First-principles data

We ran Boltzmann equation in PET-MAD, on a structure that the potential relaxed and DFT didn't, with Sb's mass set to 74.9 on Li2Th3Sb2O4 (space group I4/mmm) (temperature: 300, mass of: Sb, mass: 74.9) and found that its mean phonon thermal conductivity at room temperature from ML-potential Boltzmann transport with mass substitution on one element is 6.43 W/m-K, its largest principal value of the MLIP-BTE lattice thermal conductivity tensor at room temperature after mass substitution on one element is 8.23 W/m-K, its smallest eigenvalue of κ_lat (MLIP, phonon BTE, T = 300 K, one element's mass altered) is 2.82 W/m-K, its ratio of maximum to minimum directional lattice thermal conductivity at room temperature from the Boltzmann transport equation with a machine learning potential and a modified atomic mass for one element is 2.92, its directionally averaged lattice thermal conductivity of the isotopically pure crystal at room temperature from the Boltzmann transport equation using a machine-learned interatomic potential, with a modified mass for one element is 6.62 W/m-K and its average fractional linewidth Γ/ω at room temperature from the ML-potential phonon BTE with a fictitious mass for one atomic species is 1.6 %.